First-principles data

Rb<sub>5</sub>KAsBi (P3m1, trigonal)
functional: SCAN+rVV10
mixing enthalpy with respect to P-6m2 K<sub>6</sub>AsBi and P-6m2 Rb<sub>6</sub>AsBi: 7.827 meV atom⁻¹